(11-20) trigonal AlBN2 surface [P3m1], d_slab = 8.6 Å by vdW-DF -> conduction band minimum below the vacuum level 2.49 eV
L12 AgPt3 [Pm-3m] by DFT (PBE) -> B0 203 GPa
CsSrI2Cl [Pm] by DFT (PBE) -> V/N 48.4 Å³/atom
(110) orthorhombic Cd2ZnTe3 surface [Cmc21], d_slab = 13.2 Å by RPBE -> ionization potential 5.19 eV
(11-20) rhombohedral ordered Ga0.5Al0.5Sb surface [R3m], d_slab = 11.0 Å by DFT (PBE) -> conduction band minimum below the vacuum level 4.07 eV
YScTa2O8 [P2], neutral Y-on-Ta antisite (site 2 of 2), 24-atom cell, from the pure elements by PET-OMat-S (machine-learned potential) -> formation enthalpy 4.17 eV
(11-20) rhombohedral BP surface [R-3m], d_slab = 6.4 Å by r2SCAN+D3(BJ)-ATM -> conduction band minimum below the vacuum level 4.78 eV
(11-20) rhombohedral ordered SnS0.5Se0.5 surface [R-3m], d_slab = 6.2 Å by DFT (PBEsol) -> vacuum work function 4.17 eV
(100) tetragonal In2GaP3 surface [I-4m2], d_slab = 8.1 Å by PET-OMAD-S (machine-learned potential) -> specific surface energy 0.73 J/m^2
orthorhombic Ti2AlN [Cmcm], point defect V_Ti^{0}, -0.5% biaxial epitaxial strain on (10-10) (ordered-phase indexing), 32-atom simulation cell, elemental phases as reference by DFT (PBE) (remark: doubtful: it includes the strain energy of another functional's geometry) -> formation enthalpy 3.54 eV
(101) tetragonal SrNi2As2 surface [I4/mmm], d_slab = 11.4 Å by PET-OMat-S (machine-learned potential) -> specific surface energy 0.62 J/m^2
(001) cubic MoAl12 surface [Im-3], d_slab = 11.3 Å by optB88-vdW (remark: doubtful: it includes the strain energy of another functional's geometry) -> specific surface energy 1.18 J/m^2
Sb4S3Te3, sheet by HSE06@PBE (remark: doubtful) -> conduction band minimum below the vacuum level 3.98 eV
Ta, (110)-oriented film, ≈14 Å thick, Ta → Ti substitution at the outermost Ta sites by DFT (PBE) -> average DOS within approximately ±0.2 eV of the Fermi level 1.528 states/eV per atom, spin polarization P close to the Fermi level 4.45 %, maximum site-projected spin moment 0.621 μB
orthorhombic ordered CdS0.875Se0.125 [Cmmm], point defect V_Cd^{0} (site 4 of 4), supercell of 32 atoms by DFT (PBEsol) (remark: doubtful: the moment doesn't fit the electron count, so bands are partly filled on this k-mesh) -> net spin magnetisation per cell 0.852 μB, maximum site-projected spin moment 0.072 μB
cubic LiAlH4 [P-43m], point defect Ge_Al, on 1 of 8 sublattice sites by DFT (PBEsol) -> unit-cell edge length a 4.038 Å, average distance from the impurity site to the 4 nearest atoms 1.559 Å, change in cell volume per atom 0.788 %
(100) orthorhombic ordered Cs0.5Rb0.5O surface [Imm2], d_slab = 10.5 Å by DFT (PBEsol) -> ionization potential 2.00 eV
(100) monoclinic Pt2NiTe3 surface [C2/m], d_slab = 8.3 Å by DFT (PBE) (remark: doubtful: it includes the strain energy of another functional's geometry) -> specific surface energy 0.47 J/m^2
monoclinic Sc2BiSbSe4Te2 [Cm], freestanding sheet, number of layers: 2 by vdW-DF-cx (remark: doubtful) -> vacuum work function 3.35 eV
CoRhAl2 [P4/mmm], (110) surface, 6.2 Å film by optB88-vdW -> net spin moment 0.04 Bohr magnetons per atom
monoclinic Ge3SSeTe [Cm], point defect S_Se^{0}, supercell of 24 atoms by DFT (PBEsol) -> average outward movement of the atoms coordinating the defect site -0.045 Å, displacement d_max of the most displaced host atom 0.089 Å
(110) Mo surface, d_slab = 11.1 Å by r2SCAN+D3(BJ)-ATM+SOC -> average DOS within approximately ±0.2 eV of the Fermi level 0.729 states/eV per atom
PtS2 [P-3m1], Cl substituting for S, under -0.8% of biaxial strain in the (0001) plane, 1 in 18 by DFT-LDA (remark: doubtful) -> net spin magnetisation per cell 0.001 μB, maximum site-projected spin moment 0.000 μB
trigonal Ga2AlAs2Sb [P3m1] by PET-MAD-S 1.6 (machine-learned potential) -> shear modulus (VRH average) 36.79 GPa, Young's modulus (Voigt–Reuss–Hill average) 91.78 GPa, elastic stiffness constant C11 114.4 GPa, elastic stiffness constant C12 36.01 GPa, elastic stiffness constant C13 29.56 GPa, elastic stiffness constant C33 126.2 GPa
(001) tetragonal BaO2 surface [I4/mmm], d_slab = 10.4 Å by MS2 -> ionization potential 4.56 eV
Zr8N8Cl6IBr, sheet by DFT (PBE) -> hole effective mass (harmonic mean over directions) 0.479 mₑ
monoclinic BiSb5Te9 [Cm], freestanding sheet, number of layers: 2 by r2SCAN+D3(BJ) -> cleavage energy Ecl 0.32 J/m^2
tetragonal Sr8GaHg7 [I4/mmm], near configuration by r2SCAN meta-GGA -> shortest Ga···Ga pair distance d_min 4.006 Å
rhombohedral ordered CdS0.5Te0.5 [R3m], point defect V_S^{0} (site 1 of 2), supercell of 32 atoms by DFT (PBEsol) -> calculated widest band gap in the vicinity of the Fermi level 0.272 eV, calculated energy separation between the highest filled and lowest empty states 0.249 eV
rhombohedral ordered InP0.5As0.5 [R3m], point defect V_P^{0}, supercell of 28 atoms by DFT-LDA (remark: doubtful) -> net spin magnetisation per cell 0.000 μB, maximum site-projected spin moment 0.000 μB
(111) L12 TiNi3 surface, d_slab = 6.2 Å by DFT-LDA -> calculated bandgap energy 0.00 eV
1T-SnSe2 [P-3m1], sheet, 3 layers by HSEsol -> calculated bandgap energy 1.25 eV; vs measured: bulk SnSe2 (trigonal, P-3m1): band gap 0.97 eV (indirect)